At the DFT (r2SCAN) level, intermetallic MnCo3Zn (Cmcm) shows a density of states at the Fermi level of 0.64 per eV per atom.